With r²SCAN+rVV10, we obtain for trigonal Au₄Sr₅Te₃ (space group P-3m1, no. 164) a width of the clear window above the lowest plasmon of 0.00 eV, a width of the hyperbolic range of photon energy of 0.51 eV, a chroma C* of 18, a lightness L* of 62, a redness a* of 5 and a yellowness b* of 17.

With r²SCAN, we obtain for Ta4N5 (space group I4/m) a width of the clear window above the lowest plasmon of 0.00 eV, a width of the hyperbolic range of photon energy of 0.81 eV, a chroma C* of 8, a lightness L* of 85, a yellowness b* of 8 and a least plasma energy over polarisations of 2.98 eV.

Calculations on Li3Ba2BiTe3 (space group Pmm2) with r²SCAN+rVV10 yield a width of the clear window above the lowest plasmon of 0.00 eV, a width of the hyperbolic range of photon energy of 1.47 eV, a chroma C* of 14, a lightness L* of 48, a redness a* of 13 and a yellowness b* of -5.

Calculations on RbSc4Se5 (space group P-6m2) with r²SCAN+rVV10 yield a width of the clear window above the lowest plasmon of 0.00 eV, a width of the hyperbolic range of photon energy of 0.18 eV, a chroma C* of 15, a lightness L* of 44, a redness a* of 12 and a yellowness b* of -8.